Crystal & Space group & Case & Method & Remark & Result & experimental value \\
\hline
WMoSe2Te2 & P3m1 & neutral Te-on-Se antisite (next to 3 Mo), 24-atom cell & r2SCAN+rVV10 & - & computed widest gap near the Fermi level 0.675 eV; computed gap between filled and empty levels 0.675 eV & - \\
Ge3Si3N8 & R3 & C substituting for N (next to 3 Si), 1 in 16 & DFT (PBE) & doubtful & computed widest gap near the Fermi level 1.270 eV & - \\
boehmite (HAlO$_2$) & Cmc2$_1$, orthorhombic & neutral hydrogen vacancy, 32 atoms/cell & HSEsol & - & computed widest gap near the Fermi level 5.206 eV; computed gap between filled and empty levels 1.622 eV; net spin moment of the cell 1 μB; largest spin moment on one atom 0.670 μB & - \\
beta-Si$_3$N$_4$ & - & neutral interstitial hydrogen atom, 28 atoms/cell & DFT (PBEsol) & doubtful: the run may have ended in a false, metastable or unconverged electronic or spin state & computed widest gap near the Fermi level 2.934 eV; computed gap between filled and empty levels 0.000 eV & undoped Si3N4 (amorphous): band gap = 5.0 eV (298 K) \\
LaBi$_2$FeO$_6$ & R3, rhombohedral & - & hybrid DFT (HSE06) & - & computed widest gap near the Fermi level 3.264 eV; computed gap between filled and empty levels 3.264 eV; largest spin moment on one atom 4.004 μB & - \\
Ga4TeSe3 & P3m1 & neutral H interstitial, 32-atom cell & r2SCAN+D3(BJ) & doubtful & computed widest gap near the Fermi level 0.395 eV & - \\
LiF & Fm-3m & neutral Li vacancy, 54-atom cell & DFT-LDA & - & computed widest gap near the Fermi level 8.871 eV; computed gap between filled and empty levels 0.000 eV & undoped LiF (rock salt, Fm-3m): band gap = 13.7 eV (mostly low-temperature values) \\
ordered Mg$_{0.5}$Zn$_{0.5}$O & Pmn2$_1$, orthorhombic & magnesium-site aluminum, with 12.5% aluminum, at +2% equibiaxial strain parallel to the (001) plane ({0001} in the hexagonal setting) & DFT (PBEsol) & - & computed widest gap near the Fermi level 1.663 eV; computed gap between filled and empty levels 0.000 eV & Mg0.5Zn0.5O (alloy): band gap = 4.5 eV (film) \\